Computed values

| Formula | Space group | System | Method | Remark | ΔEf [eV] |
|---|---|---|---|---|---|
| monoclinic In2GaAlN4 | Pm | neutral gallium-on-aluminum antisite defect (Ga_Al), 32-atom supercell, referenced to the pure elements | SevenNet-l3i5 (machine-learned potential) | - | 1.64 |
| tetragonal HfTiN2 | P4/mmm | neutral interstitial hydrogen (H_i), 32-atom supercell, referenced to the pure elements | DFT (PBE) | - | 1.84 |
| spinel MgGa2O4 | Fd-3m | neutral Mg-on-Ga antisite, 28-atom cell, from the pure elements | PBE+D3(BJ) | doubtful: it includes the strain energy of another functional's geometry | 0.57 |
| TaSn2S5Se | - | neutral Sn-on-S antisite (site 3 of 3) in a sheet, 36-atom cell, from the pure elements | DFT (r2SCAN) | doubtful: it includes the strain energy of another functional's geometry | 1.94 |
| orthorhombic CsB3C5 | Amm2 | neutral interstitial cesium (Cs_i), 36-atom supercell, referenced to the pure elements | DFT (PBEsol) | - | -1.24 |
| CuPt-ordered InGaSb2 | - | neutral indium vacancy defect (Vac_In), 28-atom supercell, referenced to the pure elements | SevenNet-0 (machine-learned potential) | - | 1.19 |
| alpha-aluminium oxide | - | neutral aluminum vacancy defect (Vac_Al), 40-atom supercell, O-rich conditions | DFT (LDA) | doubtful: it includes the strain energy of another functional's geometry | 4.02 |
| orthorhombic ZrGeTe4 | Cmc2_1 | neutral zirconium vacancy defect (Vac_Zr), 36-atom supercell, referenced to the pure elements | MACE-MPA-0 (machine-learned potential) | - | 3.99 |